Calculated properties

the reaction IrH(PF3)3* → IrH(PF3)2* + PF3* on Al/Ir-terminated IrAl(110) by RPBE//rev-vdW-DF2 (remark: the barrier may be too low, as DFT didn't follow the whole path) → energy barrier for the surface reaction from the adsorbed initial state 0.50 eV
OH-functionalized 4H-SiC(0001) with one group per top-layer Si atom, band of the antisymmetric C-H stretch of CH3 bonded to Si (6 modes per cell) at the reacting site after the step O-H* + SiMe3(NMe2) → O-SiMe3* + HNMe2, A<sub>cell</sub> = 1.0 nm² by r²SCAN+rVV10 (remark: an idealized termination; the product may have lower forms) → harmonic wave number of the lowest-energy mode in the band 3085 cm-1, ω<sub>harm</sub> (highest mode of the band) 3144 cm-1, harmonic vibrational frequency for an electric field normal to the surface 3095 cm-1, harmonic vibrational wavenumber for polarisation in the surface plane 3105 cm-1
initially bare cubic TaN(100), after adsorbing 7.8 Cl per nm², removal of one surface atom as TaCl(g), 0.77 nm² cell by RPBE//r²SCAN+rVV10 (remark: not checked against measurements; an upper bound; r2SCAN+rVV10's magnetism here may be an artefact; the starting surface has a lower form) → ΔE<sub>rem</sub> (minimum over sites found, any ligands supplied by the surface) 6.02 eV
bixbyite In2O3 (Ia-3), N on O's site next to Si on In's site, charge +3, C1 symmetry, local vibrational mode: the highest of 6, mainly a stretch of O-N by RPBE at r²SCAN's lattice (remark: its lab check passed, but had no case like this) → mode frequency (harmonic) 1062 cm-1
aqueous cleavage of the Si-N bond of Si(OH)3-NH2 (a cluster model of silicon nitride) by water (helped by NH4⁺), microsolvated by 3 extra waters, 1 mol/L etchant, associative route by PBE0-D3(BJ)/SMD//B3LYP-D4 (remark: this method missed its lab check; ωB97M-V's Si-N barriers are far below those from measured etch rates) → Δ‡G at 25 °C (greatest increase from the reactants or any preceding local minimum) 32.0 kJ mol⁻¹, log10(k<sub>Eyring</sub>/s⁻¹) per bond at 25 °C with 1 mol/L etchant 7.2
bare amorphous InGaZnO4, C atom (bonded to 3 H and Zn) of intact adsorbed ZnMe2, coverage 0.86 per nm² by HSE06 ΔSCF on r²SCAN+rVV10 geometries (remark: its lab check passed, but had no case like this; one small patch, and a learned potential made the glass; at best metastable, as a reacted form is lower) → C 1s BE (vs. E<sub>vac</sub> of the adsorbate-free surface, one-point calibration to experiment) 289.14 eV
dissociative electron attachment to gas-phase AlCl(NH3) yielding Cl⁻ and Al(NH3) by CCSD(T)//ωB97X-D3(BJ) (remark: not checked against measurements; a structure keeps a stray imaginary mode) → minimum energy thermochemically required for the reaction at 0 K 1.60 eV
SiH<sub>2</sub>/Mo(110), clean surface, coverage 0.89 per nm², reacted: split into SiH (on Mo) and H (on Mo), 1 Si-H bond opened by r²SCAN+rVV10 (remark: this method missed its lab check; other products may be lower) → reactive chemisorption energy, gas-phase reference (negative = exothermic) -5.05 eV